- methylated amorphous SiO2 (a model of SiOCH), with 2.8 Si-CH3 and 1.4 OH per nm², (ethylcyclopentadienyl)(pyrrolyl)ruthenium adsorbed on a full inhibitor layer of (dimethylamino)trimethylsilane (bound by SiMe3(NMe2) + H* → SiC3H9* + C2H7N; 0.7 per nm²), 1.45 nm² cell: r2SCAN+rVV10 (remark: one patch of a glass that a learned potential made; the slab may have a lower form) d$_{min}$(N_molecule–Si_surface) 3.08 Å, vertical distance of the precursor's Ru above the undisturbed layer's highest heavy atom 0.1 Å, sum of the Bader net atomic charges over the adsorbed molecule 0.01 e